Computed values

We ran r2SCAN on B-containing Si(001) at −1% strain in equilibrium with a reservoir of As at Δμ = −0.75 eV and found that its clearing potential is -0.975 eV, its mean surface stress is 1.85 N/m, its distance to a phase boundary is 0.22 eV and its segregation energy is -0.165 eV.
We ran LDA on P-containing Ge(001) at −3% strain in equilibrium with a reservoir of Se at Δμ = −0.35 eV and found that its clearing potential is -0.642 eV, its mean surface stress is 1.17 N/m, its distance to a phase boundary is 0.29 eV and its segregation energy is -0.151 eV.